W_Ga near the a-HfO$_2$/a-InGaZnO$_4$ interface, at a depth of 6.1 Å in amorphous InGaZnO$_4$ from interface 1 / HISS (remark: one site in one model; shallow levels aren't counted; includes a wider rearrangement of the stack) / lowest-formation-energy charge state across the whole amorphous InGaZnO$_4$ band gap: 3 e
In_Al near the a-Al$_2$O$_3$/a-InGaZnO$_4$ interface, at a depth of 1.4 Å in amorphous Al$_2$O$_3$ from interface 2, 4-fold coordinated by O / HSE06 hybrid DFT (remark: one site in one model; shallow levels aren't counted) / lowest-formation-energy charge state across the whole amorphous InGaZnO$_4$ band gap: 0.00 e